CsV2P5O16 (Pc); r2SCAN+U; magnetisation: 0.14 T
Zn<sub>3</sub>RuY<sub>2</sub> (R-3m); r2SCAN; electrons per atom (filled shells, Y 4d): 2.4; band centre from the Fermi level (filled shells, Y 4d): -2.09 eV; electrons per atom (filled shells, Ru 4d): 7.7; band centre from the Fermi level (filled shells, Ru 4d): -1.98 eV; electrons per atom (filled shells, Zn 3d): 9.9; band centre from the Fermi level (filled shells, Zn 3d): -7.32 eV
Ir<sub>5</sub>Rh<sub>7</sub> (Cmmm); r2SCAN; formation energy: 0.0 eV/atom
NpBa<sub>3</sub>O<sub>6</sub> (C2/m); r2SCAN+U; sizes of spin moments (with spin-orbit coupling, Np): 0.99 μB
Sn<sub>3</sub>Rh<sub>4</sub>ScLa<sub>2</sub> (P-4m2); r2SCAN; mean Bader charge (La): 1.56 e; mean Bader charge (Sc): 1.47 e; mean Bader charge (Rh): -1.16 e; mean Bader charge (Sn): 0.02 e
Bi<sub>4</sub>ZnMgBa<sub>2</sub> (I-4m2); r2SCAN+rVV10; absorption of a small sphere in water (400 to 700 nm): 9.3 μm²/μm³; absorption of a small sphere in water (700 to 1350 nm): 12 μm²/μm³
CK2LuO7P (P2_1/m, no. 11); r2SCAN; nearest neighbours (C–O): 1.24 Å; nearest neighbours (P–O): 1.54 Å; nearest neighbours (Lu–O): 2.18 Å; nearest neighbours (K–O): 2.58 Å
ScLaSe<sub>3</sub> (Pnma); r2SCAN+rVV10; bulk modulus: 71 GPa
C11H10Cl2N2 (Cc); r2SCAN+rVV10; calculated band gap: 3.0 eV
ZrTiFe2Ir2Al2 (P-4m2); r2SCAN; volume: 14 Å³/atom
PdIn6Sn2 (Amm2); r2SCAN; volume: 25 Å³/atom
K2Sr2NpO6 (C2/m); r2SCAN+U; site moments (Np): 1.07 μB
Zn<sub>4</sub>Hf<sub>3</sub>Sc (Pmmm); r2SCAN; mean Bader charge (Sc): 1.42 e; mean Bader charge (Hf): 1.06 e; mean Bader charge (Zn): -1.15 e
NiKRb<sub>2</sub>F<sub>6</sub> (I4/mmm); r2SCAN+U; energy above hull: 0.0 meV/atom; density: 3.83 g/cm³
TiAtCl<sub>2</sub> (Amm2); r2SCAN+U+rVV10; distance to the next valence band of its spin: 0.00 eV
GaRbPH (P3m1); r2SCAN; bulk over shear modulus: 1.52; longitudinal sound speed: 4.54 km/s; transverse sound speed: 2.69 km/s; mean sound speed: 2.98 km/s; Debye temperature: 320 K; minimum lattice thermal conductivity: 0.72 W/(m K)
C<sub>34</sub>H<sub>22</sub>F<sub>4</sub> (P-1); r2SCAN+rVV10; calculated band gap: 2.1 eV
K2LiTiBr6 (P21/c); r2SCAN+U+rVV10; quadrupole coupling size (Li): 0.019 MHz; highest NQR line (Li): 0.010 MHz; field gradient Vzz (Ti): 8.44 ×10²¹ V/m²; field gradient's asymmetry (Ti): 0.15; quadrupole coupling size (Ti): 50.4 MHz; highest NQR line (Ti): 10.8 MHz
AgVO2(SeO3) (Pbcm); r2SCAN; electrons per atom (filled shells, O 2p): 4.8; band centre from the valence band top (filled shells, O 2p): -3.43 eV
PuRb<sub>2</sub>Cl<sub>6</sub> (Cmc2<sub>1</sub>); r2SCAN+U; site moments (Pu): 3.86 μB
K4N2Br3 (C2/c); r2SCAN+rVV10; field gradient Vzz (N): 9.87 ×10²¹ V/m²; field gradient's asymmetry (N): 0.05; quadrupole coupling size (N): 4.88 MHz; highest NQR line (N): 3.72 MHz
SnIr<sub>2</sub>RhMg<sub>2</sub>Y<sub>3</sub> (Amm2); r2SCAN; mean Bader basin volume (Y): 15.6 Å³; mean Bader basin volume (Mg): 7.0 Å³; mean Bader basin volume (Rh): 33.7 Å³; mean Bader basin volume (Ir): 34.8 Å³; mean Bader basin volume (Sn): 22.8 Å³
Zn<sub>8</sub>CuPt<sub>2</sub> (Immm); r2SCAN; mean Bader basin volume (Pt): 20.8 Å³; mean Bader basin volume (Cu): 13.2 Å³; mean Bader basin volume (Zn): 12.9 Å³
U<sub>3</sub>Tl<sub>2</sub>CsS<sub>8</sub> (Cm); r2SCAN+rVV10; nearest neighbours (U–S): 2.63 Å; nearest neighbours (Tl–S): 2.90 Å; nearest neighbours (Cs–S): 3.33 Å